Computed values

With PBEsol ΔSCF on r2SCAN geometries, we obtain for Y on Sn's site next to Y on Sn's site in alpha-SnO (space group P4/nmm) (charge +2, atom: Y with 5 O at 2.19 to 2.29 Å, part of the defect) (remark: such values missed their lab check, which had only other elements; less sure, as charge may have moved towards the hole) a core-level Y 3d binding-energy shift (relative to Y on Sn's site at charge +1) of 0.01 eV.

Calculations on (0001) cleavage with Co replacing Ru atoms at the fracture plane in Ru (space group P63/mmc, No. 194) (5.26 Co per nm² or 1 per 3 primitive cells of the plane, neutral cell, cut between atomic planes 2.13 Å apart) with r2SCAN+rVV10 on r2SCAN geometries (remark: not checked against measurements) yield a change in the rigid work of separation per Co atom (from the pure crystal's) of -0.51 eV, a peak traction (in rigid separation, estimated at r2SCAN's peak opening) of 39.4 GPa and a relative change in the peak traction (from the pure crystal's, estimated at r2SCAN's peak opening) of -6.2 %.

With HSE06 on r2SCAN geometries, we obtain for an O atom (bonded to 1 In and 3 Zn; 3.88 Å from the defect) at two interstitial H from a split H2 (charge 0; as one H on metal and a hydroxyl; the metals nearest to either H are Zn at 1.6 Å, Zn at 2.4 Å, Zn at 2.4 Å, Zn at 2.5 Å and In at 2.6 Å) in amorphous In-Zn oxide (In:Zn = 1:2) (remark: such values missed their lab check; a learned potential made the glass) a quadrupole coupling C_Q of ¹⁷O of -3.10 MHz.

With r2SCAN-D4//ωB97X-D3(BJ), we obtain for the gas-phase dissociation LaH(NEtMe)2 → LaH(NEtMe) + NEtMe (remark: not checked against measurements) a bond dissociation energy at 0 K of 3.28 eV.

Calculations on an O atom (bonded to 3 In and 1 Zn; 3.12 Å from the defect) at interstitial H (charge +1; as a hydroxyl; nearest metals Zn at 2.2 Å, In at 2.6 Å, In at 2.7 Å, In at 2.7 Å and In at 2.9 Å) in amorphous In-Zn oxide (In:Zn = 1:1) with r²SCAN (remark: not checked against measurements; a learned potential made the glass; without the cell's charged background, about 0.2 eV higher per unit of positive charge; with the core hole its sign may differ) yield an initial-state O 1s binding-energy shift (relative to its element's mean in the defect-free film) of 0.12 eV and an initial-state O 1s binding-energy shift (relative to the same atom without the defect) of 0.04 eV.

With LAK on r2SCAN geometries, we obtain for an In atom (bonded to 5 O at 2.04 to 2.44 Å) in amorphous In-Ga oxide (In:Ga = 3:1) (defect-free, quenched sample 8) (remark: such values missed their lab check, which had only other elements; a learned potential made the glass) a quadrupole coupling C_Q of ¹¹⁵In of 221 MHz.

Calculations on Sc_Mg-Ti_Mg in B1 MgO (charge 0, spin 3/2, about C2v symmetry, nucleus: O with 5 Mg at 2.07 to 2.11 Å and 1 Ti at 2.23 Å, 2.23 Å from the atom with the most spin, mean of 2 alike) with HSE yield an isotropic ¹⁷O hyperfine coupling a of 0.84 MHz, an axial ¹⁷O hyperfine coupling b (A∥ = a + 2b) of 0.58 MHz, a quadrupole coupling eQVzz/h of ¹⁷O of -0.21 MHz, a field-gradient asymmetry η of 0.72, a net spin on the atom (in its Voronoi cell) of 0.036 electrons and a net p spin on the atom (in its PAW sphere) of 0.005 electrons.

With r2SCAN on r2SCAN+rVV10 geometries, we obtain for a surface Ti atom (bonded to 8 Si, and to 2 C of the adsorbate; level with the adsorbate-free surface's top heavy atom) beside intact adsorbed C2H2 on bare (001) surface of C54-TiSi2 (coverage 0.64 per nm²) (remark: the thin slab distorts; the surface is metastable, as it has a lower form) a Bader charge of Ti (ground state) of 1.29 e and a Bader charge of Ti (with the core hole, counting its charge) of 0.89 e.

With GGA-PBEsol, we obtain for the band of the antisymmetric Ge-H stretch of GeH2 bonded to two Ge (mixed with the antisymmetric Ge-H stretch of GeH2 bonded to Ge; one mode per cell) at the reacting site after the step Ge2H6(g) → Ge2H5* + H* (at the two atoms of one dimer (bare Si and bare Ge)) on (2×1) reconstruction of clean Si(001) (2.4 nm² cell) (remark: not checked against measurements; the product may have lower forms) an infrared intensity (per cell, field normal to the surface) of 21 km/mol.

With RPBE ΔSCF on r2SCAN+rVV10 geometries, we obtain for a Si atom (bonded to 3 H and N, and to N of the surface) of intact adsorbed trisilylamine on bare cubic TaN(100), distorted (coverage 0.65 per nm²) (remark: its lab check passed, but had no case like this; the thin slab distorts; the surface is metastable, as it has a lower form; the slab is probably too thin, so it may be 0.4 eV off; at best metastable, as a reacted form is lower; a bond of the surface opens) a core-level Si 2p3/2 binding energy (from the Fermi level, calibrated to one measured line) of 101.84 eV.

With HISS, we obtain for N_O defect near the interface between amorphous HfO2 and the amorphous SiO2 beneath it (1.3 Å into the amorphous HfO2 from interface 1, at a site bonded to 3 Hf) (remark: one site in one model; a metastable level in HSE06; a nearby site is lower; a lower state of another sort isn't counted; includes a wider rearrangement of the stack; not converged with the cell's size; an unsure charge correction; the same calculation in HSE06 missed its lab check) a transition level above valence band of amorphous HfO2 (+5/+4) of 2.30 eV and a transition level above valence band of amorphous HfO2 (+4/+3) of 2.19 eV.

Calculations on the O atom (of those within 4 Å) whose 1s level changes most at an O vacancy holding one H (charge -1; with two electrons trapped on metals) in In-Ga-Zn oxide (amorphous, 1:2:1 metal atomic ratio) with LAK ΔSCF on r2SCAN geometries (remark: not checked against measurements; a learned potential made the glass; some sites may ionize in a larger cell; some sites aren't minima in HSE06; some sites include a lasting rearrangement of the glass; most sites are probably less stable than at charge +1) yield a scatter (1σ) of the core-level O 1s binding-energy shift (over 28 sites) of 0.43 eV.

Calculations on an isolated Ni adatom on Hf(0001) with GGA-PBEsol (remark: the same calculation in r2SCAN+rVV10 missed its lab check on barriers) yield a hopping diffusion barrier in the easiest direction of 0.251 eV.

Calculations on Ti(OiPr)4 adsorbed on Ge(100)-(2×1), with one Cl on each dimer atom (coverage 0.39 per nm², intact) with RPBE-D3//r2SCAN+rVV10 (remark: not checked against measurements) yield an adsorption energy (negative if bound) of -0.67 eV.

With PBEsol on rescaled r2SCAN geometries, we obtain for cleavage through a sheet of Fe on Ir sites in the (111) plane of Ir (space group Fm-3m) (3.91 Fe per nm² or 1 per 4 primitive cells of the plane, neutral cell, cut between atomic planes 2.22 Å apart) (remark: not checked against measurements) a relaxed work of separation (both faces together) of 5.39 J/m².

With HSE06 on r2SCAN geometries, we obtain for an H atom (of a hydroxyl; nearest O at 0.985 and 1.81 Å; its O has In at 2.14 Å (which has 6 O), In at 2.21 Å (5 O)) at interstitial H (charge -1; as a hydroxyl; nearest metals In at 2.6 Å, In at 2.7 Å, In at 2.7 Å, In at 3.0 Å and In at 3.1 Å) in amorphous In-Ga-Zn oxide (In:Ga:Zn = 4:1:1) (remark: such values missed their lab check, which had only other elements; a learned potential made the glass; it may ionize in a larger cell; metals trap two of the electrons, and in HSE06 such forms are almost never as stable as charge +1) a quadrupole coupling C_Q of ²H of 0.238 MHz and a field-gradient asymmetry η of 0.02.

Calculations on the 16-formula-unit anatase TiO2 cell containing 1 substitutional In_Ti and 1 interstitial H_i (lowest arrangement found, stress-free, space group Pm, the ideal anatase cell's axes a ≤ b) with GGA-PBEsol (remark: the same calculation in PBEsol on the r2SCAN+rVV10 structure missed its lab check) yield an optical permittivity along a of 6.65, an optical permittivity along b of 6.33 and an optical permittivity along c of 6.02.

With r2SCAN+rVV10, we obtain for polar orthorhombic (Pca21) HfO2 with Y on 9.38% of the cation sites and V on 9.38% of the cation sites (stress-free, one quasi-random Hf26Y3V3O64 cell, uniform polarization reversal with oxygen crossing the cation planes, through Pbcm) a volume per cation site (at the transition state) of 32.46 Å³ and a computed band gap (at the transition state) of 2.06 eV.

With r2SCAN+rVV10, we obtain for the reaction HCl(g) → HCl(surface, split or whole) on NH2/H-terminated GaN(10-10) (NH2 on every top Ga, H on every top N) with 1.0 HCl nm⁻² adsorbed (0.99 nm² cell) (remark: not checked against measurements) a mean reaction energy (from zero up to this coverage) of -1.64 eV.

Calculations on the reaction Ge-Se + HBr → Ge-Br + H-Se of one molecule with one Ge-Se bond in glassy GeSe2 (at one 2.36 Å bond picked as typical, with the attacked Ge bonded to 4 Se, and the leaving Se to 2 Ge at an angle of 102° to the bond) with r2SCAN+rVV10 (remark: barely checked against measurements; a learned potential made the glass; probably about 0.2 eV too low, to judge by coupled cluster on molecules) yield a transition-state energy (relative to the free gas and the empty glass) of 1.06 eV and an activation barrier (from the molecule's lowest state beside the bond) of 0.44 eV.

Calculations on the barium titanium oxide BaTiO3 (space group P4mm, No. 99) (tetragonal perovskite structure, in shear on (010) along [101], other stresses relaxed) with r²SCAN (remark: in r2SCAN the structure is unstable, or nearly so, even before it's strained; the structure may change to another form before the highest stress) yield a strain normal to the plane (at 1.92% shear strain) of 1.8 %, a strain normal to the plane (at 2.4% shear strain) of 1.9 %, a strain normal to the plane (at 3.5% shear strain) of 2.3 %, a strain normal to the plane (at 7% shear strain) of 3.9 %, a strain normal to the plane (at 10.5% shear strain) of 6.5 % and a strain normal to the plane (at 14% shear strain) of 10.6 %.

Calculations on a vacancy of O next to a vacancy of O in rutile GeO2 (space group P42/mnm) (charge +1, spin 1/2, about C2h symmetry, nucleus: Ge with 4 O at 1.86 to 1.97 Å, with the most spin, mean of 2 alike) with DD-PBE0 on HSE06 geometries (remark: the isotropic part lacks core polarization) yield an isotropic ⁷³Ge hyperfine coupling a of -587 MHz and an axial ⁷³Ge hyperfine coupling b (A∥ = a + 2b) of -7.55 MHz.

Calculations on the band of the O-H stretch of weakly hydrogen-bonded OH bonded to Si (the lower in wavenumber of 2 such; one mode per cell) at the reacting site before the step O-HfI3* + H → O-HfI2* + HI (earlier: HfI4 binds at O-H and loses I as HI) on α-cristobalite SiO2(101) surface with 4.9 single silanol groups per nm² (1.6 nm² cell) with r2SCAN+rVV10 (remark: such values missed their lab check in r2SCAN+rVV10; rough for a hydrogen-bonded group) yield an anharmonic wavenumber (Morse estimate) of 3393 cm-1.

Calculations on HCOOH(a) → COOH(a) + H(a) on the Rh(111) surface with a preadsorbed fluorine density of 9.9 atoms/nm² (1.01 nm² cell) with harmonic transition-state theory on optB88-vdW//rev-vdW-DF2 (remark: the same calculation in rev-vdW-DF2 missed its lab check on clean surfaces' barriers; the barrier may be too high, as the path starts above the reactants' lowest state) yield a log10 of the forward rate constant in s⁻¹ (200 °C) of 0.8, a log10 of the forward rate constant in s⁻¹ (300 °C) of 2.8, a log10 of the forward rate constant in s⁻¹ (400 °C) of 4.2 and a log10 of the backward rate constant in s⁻¹ (300 °C, per site at unit coverages) of 5.4.